First-principles data

When a 6-atom Cu cluster on Cu(111) (lowest flat-lying form) is calculated with r2SCAN+rVV10, the smallest Cu-Cu separation within the cluster is 2.45 Å, the min. distance to a surface copper atom is 2.38 Å, the sum of the Bader charges of the cluster atoms is 0.03 e, the total Hirshfeld spin moment of the cluster is 0.0 μB and the E$_{adh}$ (vs. isolated cluster at its as-adsorbed geometry, positive if bound) is 9.68 eV.
We ran PBEsol + Boltzmann transport with a constant mean free path on Sc$_2$Rh$_5$GaB$_2$ (P4/mbm) (r2SCAN structure) (remark: the same calculation in r2SCAN missed its lab check; so anisotropic that a polycrystal's value can lie far from the mean) and found that its apparent charge-carrier density from the modulus of the mean Hall constant at 295 K is 0.478 ×10²² cm⁻³ and its Hall-effect mobility at 295 K per nm of carrier mean free path is 4.56 cm² V⁻¹ s⁻¹.
When the gas-phase dissociative ionization e⁻ + ReO2Cl → ReO2 + Cl⁺ + 2 e⁻ is calculated with ωB97M-V//ωB97X-D3(BJ) (remark: not checked against measurements), the thermodynamic threshold (T = 0 K) is 17.77 eV.
When the unimolecular gas-phase decomposition of Sb(OH)$_2$ to Sb(OH) + OH is calculated with B2GP-PLYP-D3(BJ)//ωB97X-D3(BJ) (remark: not checked against measurements), the bond cleavage energy at 0 K is 3.38 eV.
We ran harmonic transition-state theory on RPBE//rev-vdW-DF2 on the dissociation of adsorbed SiF$_2$ into adsorbed SiF and F on Mo(111) and found that its log10 k$_f$(200 °C) in s⁻¹ is 11.2, its log10 k$_f$(300 °C) in s⁻¹ is 11.5, its log10 k$_f$(400 °C) in s⁻¹ is 11.7, its common logarithm of the rate constant of the back reaction in s⁻¹ per site, at 300 °C and unit coverages is 5.5 and its log10 of the reactive sticking probability at 300 °C is 0.0.
When the reaction Zn* + 2 F* + 2 SiBr4(g) → Zn vacancy + ZnBr2(g) + 2 SiFBr3(g) at a top Zn atom (originally bonded to 4 F and 1 O) on fluorinated wurtzite ZnO(10-10) with 11.9 F/nm² (1.34 nm² cell) is calculated with ωB97M-V//r2SCAN+rVV10 (remark: r2SCAN+rVV10 missed its lab check on which materials etch; the surface is metastable, as it has a lower form), the net reaction energy per atom removed is -0.10 eV.
We ran r2SCAN+rVV10 on HfO$_2$:C (6.25 cat%) in the monoclinic P21/c phase (stress-free, one quasi-random Hf30C2O64 cell) and found that its mean static k value at fixed strain is 16.2, its smallest eigenvalue of the static ε$_r$ tensor at zero strain change is 14.2, its intermediate principal value of the clamped static dielectric tensor is 16.8 and its maximum principal value of the clamped static dielectric tensor (constant strain) is 17.5.
When Si-terminated TiSi(210) (unit cell with b < c < a) with an adsorbed layer of NH$_2$ (0.97 nm² cell) is calculated with optB88-vdW//rev-vdW-DF2 (remark: not checked against measurements), the adsorbate formation energy averaged over the layer, 1.0 nm⁻², with chemical potentials set by NH$_3$(g) and H$_2$(g) is -0.75 eV, the adsorbate formation energy averaged over the layer, 4.1 nm⁻², with chemical potentials set by NH$_3$(g) and H$_2$(g) is -0.66 eV, the adsorbate formation energy averaged over the layer, 6.2 nm⁻², with chemical potentials set by NH$_3$(g) and H$_2$(g) is -0.55 eV, the adsorbate formation energy averaged over the layer, 8.2 nm⁻², with chemical potentials set by NH$_3$(g) and H$_2$(g) is -0.52 eV, the adsorbate formation energy averaged over the layer, 12.3 nm⁻², with chemical potentials set by NH$_3$(g) and H$_2$(g) is -0.28 eV and the adsorbate formation energy averaged over the layer, 13.3 nm⁻², with chemical potentials set by NH$_3$(g) and H$_2$(g) is -0.22 eV.
When gaseous SiH3O (name: siloxy radical) is calculated with PBE0-D3(BJ)//ωB97X-D3(BJ) (remark: this method's mean absolute error is over its lab check's limit), the EA (adiabatic) is 3.05 eV.
When a wurtzite Al$_{0.67}$Sc$_{0.33}$N(0001) film sandwiched between two Pt(111) electrodes under short-circuit boundary conditions (8 cation planes thick, ordered alloy with zigzag chains of the rarer cation, fcc Pt strained to fit the film, abrupt single-domain model, with Al in place of all the outermost cations at its top interface, polarized away from the top interface) is calculated with LDA on r2SCAN+rVV10 geometries (remark: not checked against measurements), the internal electric field along the film normal (positive along the polarization) is 1.1 MV/cm.
We ran r2SCAN + Boltzmann transport with a constant relaxation time on BaCu8As4 (I4/m) (r2SCAN structure) (remark: this method missed its lab check on Hall coefficients for a constant mean free path; so anisotropic that a polycrystal's value can lie far from the mean) and found that its ordinary Hall coefficient R$_0$ at 295 K in a weak field parallel to a (negative for electron-like carriers) is 4.84 ×10⁻¹⁰ m³/C, its ordinary Hall resistivity per unit field ρ$_H$/B at 295 K for weak B along c (negative for electron-like conduction) is 10.9 ×10⁻¹⁰ m³/C and its direction-averaged ordinary low-field Hall coefficient R$_H$ at 295 K (negative for electrons) is 6.85 ×10⁻¹⁰ m³/C.
When a Zn atom (bonded to 4 O at 1.92 to 2.04 Å) in amorphous 4:1:1 indium-gallium-zinc oxide (defect-free, quenched sample 4) is calculated with LAK on r2SCAN geometries (remark: such values missed their lab check; a learned potential made the glass), the ⁶⁷Zn quadrupole coupling C_Q (eQV_zz/h) is 24.4 MHz.
We ran a mean-field microkinetic model on r2SCAN+rVV10//rev-vdW-DF2 (worse than guessing on published processes) on the RhF$_6$/Si$_2$H$_6$ thermal ALD process for RhSi on Si-terminated RhSi(011) (MnP type, b < a < c setting) (doses: 10 Pa for 2 s then 100 Pa for 10 s, with 5 s purges) (remark: this model missed its lab check; some by-products' volatility is assumed; saturation is unsure, as dense layers rebuild the surface; a dose's limit may be the assumed depth at some temperatures) and found that its minimum temperature of the ALD window, scanned from 50 to 400 °C is 50 °C and its high-temperature end of the ALD window for a scan from 50 to 400 °C is 400 °C.
We ran r2SCAN+rVV10//rev-vdW-DF2 on Ni(111) with adsorbed BH$_2$Cl (remark: the same calculation in rev-vdW-DF2 missed its lab check on binding energies) and found that its harmonic Gibbs free energy of adsorption at 10 Pa and 200 °C is -1.01 eV, its harmonic Gibbs free energy of adsorption at 10 Pa and 300 °C is -0.75 eV and its harmonic Gibbs free energy of adsorption at 10 Pa and 400 °C is -0.50 eV.
We ran scalar-relativistic r2SCAN on an isolated K⁰–Ge⁰ atom pair (lowest electronic state found, spin-unrestricted) and found that its S² expectation value at an internuclear distance of 1.8 Å is 0.76, its S² expectation value at an internuclear distance of 2 Å is 0.76, its S² expectation value at an internuclear distance of 2.2 Å is 3.75, its S² expectation value at an internuclear distance of 2.4 Å is 3.75 and its S² expectation value at an internuclear distance of 2.6 Å is 3.75.
We ran r2SCAN with semicore states on an O atom (bonded to 3 Ga at 1.82 to 1.98 Å) (the lower in coupling of 2 such) in amorphous Ga$_2$O$_3$ (defect-free, quenched sample 4) (remark: such values missed their lab check; a learned potential made the glass) and found that its ¹⁷O quadrupole coupling constant (C_Q) is -5.84 MHz.